Simulation summary

- trigonal NiAg2CuIn2 (P3m1): PBEsol+DMFT long-time d-shell moment in the paramagnet (maximum over sites) 0.079 μB, maximum short-time (τ = 0) d-shell moment 0.949 μB, quasiparticle mass renormalization 1.231
- tetragonal Lu2Fe2O3Se2 (I4/mmm): MACE-MPA-0 (machine-learned potential) C44 39.20 GPa, Hill-averaged Poisson ratio 0.237, isotropic aggregate V_P 4.244 km/s, speed of sound (shear waves, polycrystal) 2.491 km/s, Debye temperature from elastic constants 325.4 K
- TaCu5 (P-62m): r2SCAN volume per atom 13 Å^3/atom
- tetragonal Mg2Zr2Mn (I4/mmm), ε_[110] = -1%, uniaxial: mBEEF electronic density of states near the Fermi level (within about 0.2 eV) 0.722 states/eV per atom
- tetragonal U2Fe2Sn (P4/mbm): LDA calculated band gap 0.0 eV
- CrNiF6 (R-3): GAM formation energy per atom -2.2 eV per atom
- tetragonal Ta4N3 (I4/mmm): MS-B86bl volume per atom 12 Å^3/atom
- trigonal Mg2Hg3ZnS6 (P3m1), under 0.5 GPa pressure: HSE06 volume per atom 24 Å^3/atom
- tetragonal MgCoPt2B (P4/mmm): r2SCAN volume per atom 13 Å^3/atom
- orthorhombic TiNiSi3 (Cmmm): HSE06 lowest Γ-point phonon frequency excluding acoustic modes (imaginary reported as negative) 74.06 1/cm
- hexagonal KErS2 (P63/mmc): HSE03 calculated band gap 3.1 eV
- tetragonal ZrTiSi (P4/nmm): HSE06 formation energy per atom -0.5 eV per atom